Calculated properties

compound, space group, case, functional, result
AlInLi2S4, I-4, "substitutional gallium impurity at the indium site (Ga_In), on 1 of 4 sublattice sites", PBE, computed widest gap in the density of states around EF 2.925 eV; computed energy of the lowest unoccupied state relative to the highest occupied state 2.925 eV
SnWO5, Pm, -, r2SCAN, volume per atom 12.8 A^3/atom